Calculated properties

[r2SCAN] trigonal CaIr2P2 [P3221, #154]: formation energy = -1.03 eV/atom
[r2SCAN] orthorhombic CoNi2B [Pnma, #62], (111) facet: surface energy = 2.49 J/m2